DFT results

According to HSE06, an O vacancy with added F near the interface of amorphous Al2O3 on β-Ga2O3(-201) (6.0 Å into the β-Ga2O3 from interface 1) (remark: one site in one model; shallow levels aren't counted) has a stable charge across the gap of β-Ga2O3 of 1 e.